DFT results

Crystal	System	Method	Remark	log10 K_assoc at T = 25 °C
the aqueous equilibrium [Ru(H2O)6]³⁺ + H2NSO3⁻ ⇌ [Ru(H2NSO3)(H2O)5]²⁺ + H2O	ligand, in any protonation state: sulfamate	ωB97M-V/C-PCM//B3LYP-D4 with no outer waters	the same calculation in ωB97M-V/SMD missed its lab check	16.1